First-principles data

Crystal & Case & Functional & Remark & Result \\
\hline
Ge(100)-(2×1), with one H on each dimer atom & reaction Ge-H* + AlCl3 → Ge-AlCl2* + HCl (ligand exchange on a hydrogen-ended surface), 1.28 nm² cell & r2SCAN+rVV10 & other bonds change too & zero-point energy correction to the activation energy from the adsorbed state -0.12 eV; difference in zero-point energy between the transition state and the separated reactants -0.10 eV; change in the reaction energy on including ZPE, for separated reactants going to separated products -0.04 eV \\
OH-covered β-Ga$_{2}$O$_{3}$(010) (terminal hydroxyl density 5.8 nm⁻², bridging hydroxyl density 5.8 nm⁻²) & surface O atom (bonded to 2 H and Ga; 0.1 Å below the adsorbate-free surface's top heavy atom) beside intact adsorbed MoF6, coverage 0.73 per nm² & r2SCAN+rVV10 & at best metastable, as a reacted form is lower; a bond of the surface opens & minimum bond distance r$_{min}$(O–H) 0.97 Å; O-H bond length (max) 0.98 Å; r(O-Ga) 2.12 Å \\
O vacancy near the interface of amorphous HfO$_{2}$ on monolayer WS$_{2}$ & 5.1 Å into the amorphous HfO2 from interface 2, at a site bonded to 3 Hf, Fermi level at the VBM of monolayer WS2, against O2 molecules & HSE06+D3(BJ) & one site in one model; not checked against measurements & formation energy (q = +1) 4.49 eV; formation energy (q = 0) 6.84 eV \\
gas-phase protolysis MoO2(acac)2 + HCl → MoO2(acac)Cl + Hacac & Hacac: acetylacetone (enol), acac: acetylacetonate & PBE0-D3(BJ)//ωB97X-D3(BJ) & the same calculation in ωB97M-V missed its lab check on activation energies & enthalpy barrier at 298 K with respect to the free reactants on the singlet potential energy surface 28.2 kJ mol⁻¹ \\
one Se atom on free-standing graphene with a divacancy whose 4 rim atoms each carry one H & - & HSE06-D3(BJ) on r2SCAN+rVV10 geometries & r2SCAN+rVV10 missed the one such barrier measured; the atom probably desorbs more easily than it passes; partly strain, at r2SCAN+rVV10's lattice constant & sheet-crossing barrier E$_{b}$ referenced to the landing site 2.20 eV \\
InSb (F-43m) with Si replacing 6.25% of the Sb atoms (9.0×10²⁰ cm⁻³) & periodic array of neutral dopants, at the undoped r2SCAN+rVV10 lattice, no spin-orbit coupling & TASK on r2SCAN geometries & not checked against measurements & hole Fermi energy measured down from the top of the valence band 0.318 eV; E$_{C}$ − E$_{F}$ 0.740 eV \\
bare W(110) & C atom (bonded to 3 H and Al) of intact adsorbed AlMe2Cl, coverage 0.88 per nm² & r2SCAN ΔSCF on r2SCAN+rVV10 geometries & not checked against measurements; at best metastable, as a reacted form is lower & C 1s CLS (reference: C bonded to 3 H and Al in AlMe2Cl gas, WF of the adsorbate-free surface added) -1.89 eV; initial-state part of the C 1s shift (relative to C bonded to 3 H and Al in gaseous AlMe2Cl, after adding the adsorbate-free surface's work function) 0.19 eV; final-state (screening) part of the C 1s shift (relative to C bonded to 3 H and Al in gaseous AlMe2Cl, after adding the adsorbate-free surface's work function) -2.08 eV \\
amorphous In-Ga-Zn oxide (In:Ga:Zn = 4:1:1) & In atom (neighbours O at 2.09, 2.09, 2.13, 2.15, 2.29 and 2.48 Å; nearest metal Zn at 2.98 Å; 3.23 Å from the defect) at interstitial H (charge +1; as a hydroxyl; nearest metals In at 2.7 Å, Zn at 2.7 Å, Zn at 2.8 Å, In at 2.8 Å and In at 2.9 Å) & LAK on r2SCAN geometries & such values missed their lab check, which had only other elements; a learned potential made the glass & QCC C_Q for In-115 -175 MHz; electric-field-gradient (EFG) asymmetry η 0.56 \\